Simulation summary

the gas-phase ligand exchange SiH2I2 + Al(C2H5)3 → SiH2ICH2CH3 + Al(C2H5)2I by ωB97X-D3(BJ) => activation entropy at 298 K and 1 bar relative to the separated reactants on the singlet surface -206.9 J/(mol K), ZPE(TS) − ΣZPE(isolated reactants) for the singlet path 9.6 kJ/mol